| Crystal | Space group | Case | Theory | Remark | Defect formation energy [eV] |
|---|---|---|---|---|---|
| CaO4S | #181 | neutral S self-interstitial, vs. pure elements, 54 atoms/cell | DFT (PBEsol) | doubtful: the cell isn't fully relaxed | 2.6 |
| CuHfInO4 | #26 | neutral O-site vacancy (next to 2 Cu and 1 Hf), vs. pure elements, 28 atoms/cell | DFT (PBEsol) | - | 3.5 |
| Ge2Si | #164 | neutral interstitial Li, in the germanium-rich limit, using a cell of 24 atoms | WC | doubtful: it includes the strain energy of another functional's geometry | 0.2 |
| Cd2Sb2Yb | #164 | neutral Yb-site vacancy, vs. pure elements, 30 atoms/cell | DFT (PBEsol) | - | 3.1 |
| F3V | #221 | neutral interstitial H, in the fluorine-rich limit, using a cell of 32 atoms | MS1 | doubtful: it includes the strain energy of another functional's geometry | 2.4 |
| ZrCu3 | C2/m | neutral Cu-on-Zr antisite (20-fold site), 36-atom cell, Zr-rich | DFT (PBEsol) | - | 1.8 |
| Pd5Te | #65 | neutral Te-site vacancy, in the palladium-rich limit, using a cell of 36 atoms | HSE06 hybrid DFT | doubtful: it includes the strain energy of another functional's geometry | 1.0 |
| In5NP2As2 | Cm | neutral In interstitial, 30-atom cell, from the pure elements | DFT (PBEsol) | - | 2.0 |
| Hg2Se5Zn3 | #8 | neutral Zn on the Hg site, vs. pure elements, 30 atoms/cell | r2SCAN meta-GGA | - | -1.1 |
| Ti12InSn3 | Pmmm | neutral Ti vacancy (site 3 of 5), 32-atom cell, from the pure elements | SCAN+rVV10 | doubtful: it includes the strain energy of another functional's geometry | 2.0 |
| Bi2TiZr6 | #157 | neutral Bi-site vacancy, vs. pure elements, 27 atoms/cell | SCAN+rVV10 | doubtful: it includes the strain energy of another functional's geometry | 3.7 |
| Ca2Zn6Si3 | P31m | neutral Zn-on-Ca antisite, 33-atom cell, from the pure elements | DFT (PBEsol) | doubtful: the cell's symmetry or starting geometry may have kept it from a lower structure | 3.3 |
| ClCuINa | #156 | neutral Cu-site vacancy, vs. pure elements, 36 atoms/cell | r2SCAN meta-GGA | doubtful: it includes the strain energy of another functional's geometry | -0.2 |
| C3Ge4Si3 | #8 | neutral Ge-site vacancy (next to 1 C), vs. pure elements, 30 atoms/cell | optB86b-vdW | doubtful: it includes the strain energy of another functional's geometry | 0.3 |
| Co6IrTa | #123 | neutral Ir on the Ta site, vs. pure elements, 32 atoms/cell | DFT (PBEsol) | - | 1.2 |
| Cd7S5Se3Zn | #156 | neutral S on the Se site (site 3 of 3), vs. pure elements, 48 atoms/cell | AM05 | doubtful: it includes the strain energy of another functional's geometry | -0.3 |